DFT results

HSE06+D3 gives triclinic NS₂ (space group P1̄) (at 4.5 GPa) a lattice parameter a of 3.956 angstrom, a b-axis lattice constant of 4.145 angstrom, a cell length c of 5.922 angstrom, a mass per unit volume of 2.791 g cm⁻³, a mean nearest-neighbour distance of 1.588 angstrom and a first-shell ⟨d⟩ at the S site of 1.645 angstrom. When NS2 (phase not stated) at ambient pressure is measured, the density is 2.21 g/cm³.

DFT (PBEsol) predicts that trigonal Li₃AcSb₂ (space group P3̄m1) (on the lattice of Li3AcBi2) has a K_0 of 34 GPa.